Crystal; System; Functional; Remark; Result
Ta(N(CH3)2)5/Si2Cl6/H2 thermal ALD of TaSi2 on Si-terminated TaSi2(10-12); doses: 10 Pa for 2 s then 100 Pa for 10 s then 100 Pa for 10 s, with 5 s purges; a mean-field microkinetic model on optB88-vdW//rev-vdW-DF2 (worse than guessing on published processes); "this model missed its lab check; the model has no sink for the precursor's carbon, so any that stays limits growth; saturation is unsure, as dense layers rebuild the surface; no growth of TaSi2, with solid TaC favoured; that may be false, as this functional puts deposition too far uphill"; "net Si loading per cycle at T = 200 °C 0.00 atoms/nm²; net Ta loading per cycle at T = 200 °C 0.00 atoms/nm²"
thermal ALD of WSi2 on Si-terminated tetragonal WSi2(112) from WCl6, then Si2H6; doses: 10 Pa for 2 s then 100 Pa for 10 s, with 5 s purges; a mean-field microkinetic model on RPBE//rev-vdW-DF2 (worse than guessing on published processes); "this model missed its lab check; some by-products' volatility is assumed; saturation is unsure, as dense layers rebuild the surface; no growth of WSi2; that may be false, as this functional puts deposition too far uphill; not yet steady"; "net Si loading per cycle at T = 100 °C -0.014 atoms/nm²; net W loading per cycle at T = 100 °C 0.00 atoms/nm²"
plasma-free, thermal ALD of TiSi2 on the Si-terminated (111) face of its C54 polymorph, dosing Ti(CH3)Cl3 before SiH3Cl; doses: 10 Pa for 2 s then 100 Pa for 10 s, with 5 s purges; a mean-field microkinetic model on RPBE//rev-vdW-DF2 (worse than guessing on published processes); "this model missed its lab check; the model has no sink for the precursor's carbon, so any that stays limits growth; saturation is unsure, as dense layers rebuild the surface; no growth of TiSi2; that may be false, as this functional puts deposition too far uphill"; "net Si loading per cycle at T = 400 °C 0.00 atoms/nm²; net Ti loading per cycle at T = 400 °C 0.00 atoms/nm²"